{"compound": "Mg2BaGe2", "space_group": "I4/mmm, no. 139", "system": "(112) surface plane", "method": "DFT (r2SCAN)", "surface energy [J/m2]": 0.80}
{"compound": "NbNaO2", "space_group": "P6_3/mmc, no. 194", "system": "(0001) surface plane, different surface termination", "method": "DFT (r2SCAN)", "remark": "may be polar", "surface energy [J/m2]": 1.92}
{"compound": "TiNF", "space_group": "R-3m", "system": "(0001) surface", "method": "r²SCAN+D4", "surface energy [J/m2]": 0.08}
{"compound": "GeAs", "space_group": "I4mm", "system": "(101) surface", "method": "r²SCAN+rVV10", "surface energy [J/m2]": 0.53}
{"compound": "BaSc4Au4", "space_group": "P4/nmm", "system": "(001) surface", "method": "DFT (r2SCAN)", "surface energy [J/m2]": 0.30}
{"compound": "inverse perovskite Ba3PbO", "space_group": "Pm-3m", "system": "(110) surface", "method": "DFT (r2SCAN)", "surface energy [J/m2]": 0.50}
{"compound": "ZnIr", "space_group": "Pm-3m, no. 221", "system": "(310) surface plane", "method": "DFT (r2SCAN)", "surface energy [J/m2]": 2.14}
{"compound": "Mo2Y", "space_group": "Fd-3m, no. 227", "system": "(331) surface plane", "method": "DFT-PBE", "surface energy [J/m2]": 1.88}
{"compound": "argutite (GeO2)", "system": "(110) surface plane", "method": "r²SCAN+rVV10", "surface energy [J/m2]": 1.46}
{"compound": "scheelite-type ScLiF4", "system": "(103) surface plane", "method": "DFT (r2SCAN)", "surface energy [J/m2]": 0.65}
{"compound": "KTlF2", "space_group": "P21/c", "system": "(110) surface", "method": "r²SCAN+rVV10", "surface energy [J/m2]": 0.30}
{"compound": "Pb2Pt2Ac", "space_group": "P4/nmm, no. 129", "system": "(113) surface plane", "method": "DFT (r2SCAN)", "remark": "perhaps lowered by a distortion", "surface energy [J/m2]": 0.66}